DFT results

We ran PBEsol on HSE06 geometries on Ti on Hf's site next to Zr on Hf's site in monoclinic HfO2 in P21/c (charge -1, spin 1/2, about C1 symmetry, nucleus: Hf with 7 O at 2.05 to 2.25 Å, 3.41 Å from the atom with the most spin) and found that its site spin magnetisation (Voronoi-cell integration) is 0.005 electrons. When the (N$_{C}$–B$_{C}$) defect complex in 3C-CSi (3C polytype, charge +1, spin 1/2, about Cs symmetry, nucleus: Si with 2 C at 1.87 Å, 1 B at 1.91 Å and 1 N at 1.92 Å, 1.91 Å from the atom with the most spin) is calculated with PBEsol on HSE06 geometries, the site spin magnetisation (Voronoi-cell integration) is 0.004 electrons.